Simulation summary

PBEsol predicts that monoclinic Hf₀.₅Zr₀.₅O₂, space group P21/c, doped with calcium (3.12% of cation sites) and containing 1.56% compensating oxygen vacancies (coherent with the (001) plane of the polar phase at -2% biaxial strain, in its own most stable orientation, one SQS supercell (Zr₁₆Hf₁₅CaO₆₃)) (remark: not checked against measurements) has a mean static permittivity (at fixed strain) of 18.3, a static permittivity normal to the film (at fixed strain, with its long axis along the film's normal and its twofold axis in the film's plane) of 15.7, a mean optical permittivity of 5.10, a lowest principal static permittivity (at fixed strain) of 15.4, a middle principal static permittivity (at fixed strain) of 19.3 and a highest principal static permittivity (at fixed strain) of 20.2.
B3LYP-D4/C-PCM predicts that the first transition state in the aqueous cleavage of the Si-H bond of SiH-H on an edge of a ten-atom cage cut from silicon and capped with H, as on a (100) face (a cluster model of silicon) by HF2⁻ (3 further explicit waters, etchant at 1 mol/L, associative path; at this point: Si-F forms) (remark: a structure keeps a stray imaginary mode; the vibrations don't confirm a saddle) has a Si-H distance (bond to the leaving group) of 1.550 Å, a magnitude of the imaginary frequency of 19 cm-1, a Si-F distance (forming bond) of 2.025 Å and an angle between the forming bond and the bond to the leaving group of 178 degrees.